| Compound | Case | Functional | Remark | Voronoi spin population of the atom [electrons] |
|---|---|---|---|---|
| monoclinic hafnium(IV) oxide | Hf-site Ta neighboring Hf-site Ba, charge 0, spin 1/2, about C1 symmetry, nucleus: Hf with 7 O at 1.97 to 2.45 Å, 2.27 Å from the atom with the most spin | PBEsol on HSE06 geometries | this charge is never the stable one | -0.009 |